Calculated properties

Crystal  Space group  Theory  Result
Eu5Nb4O15  P-3m1  DFT (r2SCAN)  density ρ 7.24 g/cc
LaY4Ag5  P4/mmm  DFT (r2SCAN)  resistivity × MFP, worst axis 20.6 ×10⁻¹⁶ Ω m²
Zn4MnSe5  R3m  DFT (r2SCAN)  manganese electric field gradient (V<sub>zz</sub>) -0.43 ×10²¹ V/m²; Mn-site field-gradient asymmetry parameter 0.79; abs(C<sub>Q</sub>) for Mn 3.42 MHz; highest-frequency Mn NQR line 0.937 MHz
MnCo2Zn  P4/mmm  DFT (r2SCAN)  largest local spin moment inside an integration sphere 2.93 Bohr magnetons
Sr<sub>3</sub>Te<sub>4</sub>O<sub>11</sub>  P-1  DFT (r2SCAN)  bulk modulus B 40 GPa
Y<sub>4</sub>Ni<sub>3</sub>Ru  P4/mmm  DFT (r2SCAN)  ΔE<sub>f</sub> -0.33 eV atom⁻¹
LiV2O4  R-3m  r²SCAN+U  V 3d partial density of states at the Fermi level per eV per V atom 0.19; O 2p partial density of states at the Fermi level per eV per O atom 0.026
YUSi2O8  I-4m2  r²SCAN+U  n(Y 4d) per atom summed over filled states 1.1; VBM-referenced center of mass of the occupied Y 4d partial DOS -3.50 eV; n(U 6d) per atom summed over filled states 1.5; VBM-referenced center of mass of the occupied U 6d partial DOS -4.21 eV; n(U 5f) per atom summed over filled states 2.3; VBM-referenced center of mass of the occupied U 5f partial DOS -1.75 eV